Simulation summary

InAl5Sb2As4 (space group Pmm2) by GW (G0W0@PBE) → calculated band-gap energy 1.26 eV